First-principles data

[r2SCAN] tantalum rhenium cobalt boride (Ta3Re3Co2B) [P-62m]: strain at the best match to ZnO(0001) that keeps its symmetry = 4.5 %, smallest cell that fits ZnO(0001) within 2% = 118 Å², strain at the best simple match to ZnO(0001) that keeps its symmetry = 4.5 %, strain at the best simple match to ZnO(0001) = 4.5 %
[r2SCAN] Pt2Si [P-62m]: strain at the best match to ZnO(0001) that keeps its symmetry = 0.00 %, smallest cell that fits ZnO(0001) within 2% = 36 Å², strain at the best simple match to ZnO(0001) that keeps its symmetry = 0.00 %, strain at the best simple match to ZnO(0001) = 0.00 %